Computed values

Ba8In2Sn (Immm) by r2SCAN meta-GGA → shortest Ba–Ba distance 3.55 angstrom, shortest Ba–In bond length 3.66 angstrom, shortest Ba–Sn bond length 3.82 angstrom
thorium tetraboride (ThB4) (No. 127) by r2SCAN meta-GGA → calculated band gap including spin-orbit coupling 0.00 eV
CsLiSnS2 (cesium lithium tin sulfide) (No. 12) by r2SCAN + spin-orbit coupling → r2SCAN+SOC band gap 1.72 eV
Na3Cd2FeO6 (sodium cadmium iron oxide) (No. 12) by r2SCAN+U → mean Bader charge on sodium atoms 0.87 e, mean Bader charge on cadmium atoms 1.25 e, mean Bader charge on iron atoms 1.99 e, mean Bader charge on oxygen atoms -1.18 e
CuAlAsO (No. 129) by r2SCAN meta-GGA → reflectivity at 450 nm 57 %, reflectivity at 550 nm 53 %, reflectivity at 633 nm 49 %, reflectivity at 650 nm 50 %
V6WCo (Pm-3) by r2SCAN meta-GGA → formation energy 0.0 eV atom⁻¹
MgCoRuP2 (I-4m2) by r2SCAN meta-GGA → interband imaginary permittivity ε″ at 0.5 eV 12, interband imaginary permittivity ε″ at 0.75 eV 22, interband imaginary permittivity ε″ at 1 eV 32, interband imaginary permittivity ε″ at 1.25 eV 23, interband imaginary permittivity ε″ at 1.5 eV 15, interband imaginary permittivity ε″ at 2 eV 29
SrCa2GeO (No. 123) by r2SCAN meta-GGA → formation energy -1.7 eV atom⁻¹
GdP7 (gadolinium phosphide) (No. 14) by r2SCAN meta-GGA → principal component of the electric field gradient at the gadolinium site 8.01 ×10²¹ V/m², EFG asymmetry parameter η at the Gd site 0.85, magnitude of the Gd quadrupole coupling constant 246 MHz, highest Gd NQR frequency 137 MHz
NaCaInBr4 (sodium calcium indium bromide) (No. 74) by r2SCAN+rVV10 → me* 1.40 m0
Ra2SrF6 (radium strontium fluoride) (No. 71) by r2SCAN meta-GGA → number of 2p electrons per fluorine atom in filled states 5.8, DOS-weighted average of E − E_VBM over occupied F 2p states -0.80 eV
K2NaO(NO2) (No. 108) by r2SCAN meta-GGA → number of 3p electrons per potassium atom in filled states 6.0, DOS-weighted average of E − E_VBM over occupied K 3p states -13.41 eV, number of 2p electrons per nitrogen atom in filled states 2.5, DOS-weighted average of E − E_VBM over occupied N 2p states -8.12 eV, number of 2p electrons per oxygen atom in filled states 4.6, DOS-weighted average of E − E_VBM over occupied O 2p states -3.40 eV